First-principles data

crystal & system & method & remark & result \\
\hline
non-crystalline In–Ga–Zn oxide with [In]:[Ga]:[Zn] = 1:3:2 & Zn atom (bonded to 4 O and 1 H; to 4 O without the defect; 1.91 Å from the defect) at interstitial H (charge -1; as H on metal; nearest metals In at 1.7 Å, Zn at 1.9 Å, Ga at 2.3 Å, Ga at 2.9 Å and In at 3.3 Å) & r2SCAN & such values missed their lab check; a learned potential made the glass; usually not the lowest form at this charge & ⁶⁷Zn C_Q -22.3 MHz; electric field gradient asymmetry parameter 0.78 \\
amorphous InGaZnO4 (a-InGaZnO4) & Zn atom (bonded to 4 O at 1.85 to 2.11 Å), defect-free, melt-quenched sample 4 & r2SCAN with semicore states & such values missed their lab check; a learned potential made the glass & ⁶⁷Zn C_Q -31.3 MHz \\
amorphous In-Ga-Zn oxide (In:Ga:Zn = 10:1:1) & Zn atom (bonded to 5 O at 1.99 to 2.18 Å), defect-free, quenched sample 4 & HSE06 on r2SCAN geometries & such values missed their lab check; a learned potential made the glass; the sign means little, as η is near 1 & ⁶⁷Zn C_Q -19.6 MHz \\
amorphous In-Ga-Zn oxide (In:Ga:Zn = 3:1:2) & Zn atom (bonded to 5 O at 1.94 to 2.48 Å), defect-free, quenched sample 4 & HSE06 on r2SCAN geometries & such values missed their lab check; a learned potential made the glass & ⁶⁷Zn C_Q -25.0 MHz \\